Within r2SCAN+rVV10, tetragonal (P42/nmc) HfO2 with Y on 12.5% of the cation sites and compensating vacancies on 3.12% of the O sites, with the dopants clustered on neighbouring sites (stress-free, Hf28Y4O62 cell) is found to have a mean bond length of Y of 2.289 Å.